Computed values

compound, symmetry, system, functional, remark, result
Tl2Ga2SSe3, P3m1, -, SevenNet-0 (machine-learned potential), doubtful: it includes the strain energy of another functional's geometry, formation energy -0.3 eV/atom
La2MgTl, Fm-3m, -, PET-OMat-S (machine-learned potential), -, mean atomic volume 31 Å³ per atom
Y3Sc4N7, C2/m, -2.4% biaxial strain in the (001) plane, PBE, -, longest center-to-vertex distance in the Y coordination polyhedron 2.431 angstrom; out-of-plane strain normal to (001) 1.343 %
Hf4CN3, Cmmm, +2% biaxial strain in the (100) plane, r²SCAN, -, density of electronic states g(E) within roughly 0.2 eV on either side of the Fermi level 0.250 states/eV per atom; ΔE vs. the undeformed cell 16.33 meV/atom; mean biaxial stress (tension positive) 10.82 GPa
CdZnTe2, R3m, ε_biax = -2.25% in the (0001) plane, LDA, -, a-axis lattice constant 4.278 angstrom; length of lattice vector c 21.96 angstrom; mass per unit volume 6.198 g cm⁻³; mean nearest-neighbour distance 2.626 angstrom; minimum first-shell coordination distance d_min of Cd 2.721 angstrom; longest center-to-vertex distance in the Cd coordination polyhedron 2.751 angstrom
Cu2ZnPbS4, I-42m, -, PBEsol, -, mean atomic volume 20 Å³ per atom
NbWSTe3, P3m1, -, PET-OMat-S (machine-learned potential), doubtful: it includes the strain energy of another functional's geometry, formation energy -0.4 eV/atom
GaSe, -, "sheet, on the lattice of GaTe", PBEsol, -, ionization potential (IP) 5.6 eV
BaSrTi2O6, P4/mmm, uniaxial [001] strain of +1.5%, PBE, -, a-axis lattice constant 3.968 angstrom; length of lattice vector c 8.080 angstrom; mass per unit volume 5.440 g cm⁻³; mean nearest-neighbour distance 2.153 angstrom; minimum first-shell coordination distance d_min of Ba 2.806 angstrom; longest center-to-vertex distance in the Ba coordination polyhedron 2.876 angstrom
WSSe, P-3m1, "+1.5% [11-20] uniaxial strain, lateral dimensions fixed", CHGNet 0.3.0+D3(BJ) (machine-learned potential), -, "ΔE vs. the undeformed cell 1.737 meV/atom; uniaxial stress (+ tensile, − compressive) 2.077 GPa"
1T-PdTe2, -, at 8 GPa, r²SCAN, -, ΔV/V -10.01 %
Pb3ZrHf2O9, P4mm, -, rev-vdW-DF2, -, formation energy -2.7 eV/atom